DFT results

Task: estimate the EAM (force field) result for Ti2TaMoCu2 in P4mm, tetragonal.
Answer: V/N 16 A^3/atom

Q: What does rev-vdW-DF2 give for Pt3PdSe8 in R-3m, rhombohedral (cell parameters taken from Pt3PdS8)?
A: The calculated Eg is 0.0 eV.

Q: What does MACE-MPA-0 (machine-learned potential) give for AlNi2Cu5 in C2/m, monoclinic?
A: The formation energy is -0.1 eV per atom.

Task: estimate the mBEEF result for γ-MnS in P6_3mc, hexagonal (at a pressure of 0.5 GPa) (remark: not the ground state).
Answer: largest atomic spin magnetic moment 4.518 μ_B
In the lab, MnS (wurtzite, P63mc) at ambient pressure shows an ordered moment of 5 μB (for Mn).

Q: What does PBEsol give for Mg4Ce2PtCu in Amm2, orthorhombic ([100], [010] shear strain component = +2.25%)?
A: The DOS within ~0.2 eV of EF is 2.603 states/eV per atom, the spin polarization P close to the Fermi level is 70.82 %, the largest atomic spin magnetic moment is 0.741 μ_B, the strain-induced change in total energy is 1.916 meV atom⁻¹ and the shear stress component is 1.260 GPa.

Task: estimate the B1WC result for CuAgSb2O4 in P1.
Answer: calculated Eg 2.6 eV

Q: What does LDA give for Nb4Cu3Rh in Pmmm, orthorhombic (cell parameters taken from Nb4Ir3Rh)?
A: The DOS within ~0.2 eV of EF is 0.876 states/eV per atom.

Task: estimate the r²SCAN result for MnAl6 in Cmcm, orthorhombic (-2.25% [001] uniaxial strain, lateral dimensions fixed).
Answer: DOS within ~0.4 eV of EF 0.311 states/eV per atom, strain-induced change in total energy 4.631 meV atom⁻¹ and axial stress under uniaxial loading (tensile positive) -4.575 GPa

Task: estimate the PET-OMAD-S (machine-learned potential) result for Cd4MgSTe4 in Cm, monoclinic.
Answer: B0 42 GPa

Q: What does HSE06 give for Sc4IrCu3 in P4/mmm, tetragonal?
A: The V/N is 17 A^3/atom.

Task: estimate the r²SCAN result for Be12Ti in I4/mmm.
Answer: DOS within ~0.4 eV of EF 0.199 states/eV per atom

Q: What does SCAN0 give for Ba2OTe in P4/nmm, tetragonal?
A: The calculated Eg is 3.5 eV.
As measured, it has an optical gap of 3.0 eV (approximate value).

Q: What does rVV10 give for CTe2 in Cmce, orthorhombic (at a pressure of 4 GPa)?
A: The calculated Eg is 0.0 eV.

Task: estimate the r²SCAN result for Pt2Sn3 in P21/m.
Answer: DOS within ~0.2 eV of EF 0.332 states/eV per atom

Q: What does BEEF-vdW give for N in C2/c (at 2 GPa)?
A: The electron effective mass is 1.86 m_e.

Q: What does r²SCAN give for SnO2 in Fd-3m, cubic ([110], [001] shear strain component = +3%)?
A: The mean NN distance is 2.095 Å, the min. Sn–1NN distance is 2.088 Å and the longest center-to-vertex distance in the Sn coordination polyhedron is 2.113 Å.